First-principles data

formula, space group, system, method, remark, result
Rb2AuCl, R-3m, "selenium replacing chlorine, 1 in every 7 substituted", PBEsol, -, net spin magnetization integrated over the cell 0.997 μ_B
Al5As4Sb, Cm, "neutral arsenic vacancy defect (site 4 of 4), 50-atom simulation cell", PBEsol, "doubtful: the moment doesn't fit the electron count, so bands are partly filled on this k-mesh", net spin magnetization integrated over the cell 0.744 μ_B; maximum local spin moment 0.082 μ_B
Rb2CrF5, P4/mmm, "sulfur replacing fluorine (2-fold site), 1 in every 20 substituted", PBEsol, doubtful, net spin magnetization integrated over the cell 0.458 μ_B; maximum local spin moment 2.453 μ_B
antifluorite lithium oxide, -, "cadmium replacing lithium, Cd doping level: 2.5%", r2SCAN, -, net spin magnetization integrated over the cell 1 μ_B; maximum local spin moment 0.121 μ_B
Li2MnI5, Cm, "neutral iodine vacancy defect (site 1 of 4), 32-atom simulation cell", r2SCAN+rVV10, -, net spin magnetization integrated over the cell 17 μ_B; maximum local spin moment 4.368 μ_B
InAl5As6, C2, "neutral arsenic vacancy defect (next to 3 Al and 1 In), 48-atom simulation cell", PBEsol, -, net spin magnetization integrated over the cell 1 μ_B; maximum local spin moment 0.080 μ_B
CuAuF5, C2/c, "Cr substituting for Cu, 1 in 4", HLE17, -, net spin magnetization integrated over the cell 5 μ_B; maximum local spin moment 2.963 μ_B
alpha-strontium cyanamide, -, "selenium replacing nitrogen (site 1 of 2), 1 in every 16 substituted", PBEsol, -, net spin magnetization integrated over the cell 1 μ_B; maximum local spin moment 0.121 μ_B
Sn3Ge11Si2, P3m1, "neutral tin vacancy defect (site 2 of 3), 48-atom simulation cell", WC, "doubtful: the moment doesn't fit the electron count, so bands are partly filled on this k-mesh", net spin magnetization integrated over the cell 0.660 μ_B; maximum local spin moment 0.210 μ_B
LiRuBi2O6, R3, "neutral Bi vacancy (site 1 of 2), 30-atom cell", r2SCAN, not the ground state, net spin magnetization integrated over the cell 6 μ_B; maximum local spin moment 1.627 μ_B
CaCuF5, C2/c, "sodium replacing calcium, 1 in every 4 substituted", r2SCAN+D3(BJ)-ATM, not the ground state, net spin magnetization integrated over the cell 7 μ_B; maximum local spin moment 1.125 μ_B
Ir3In7, Im-3m, "neutral antisite iridium on the indium sublattice (7-fold site), 40-atom simulation cell", AM05, "doubtful: the moment doesn't fit the electron count, so bands are partly filled on this k-mesh", net spin magnetization integrated over the cell 0.506 μ_B; maximum local spin moment 0.157 μ_B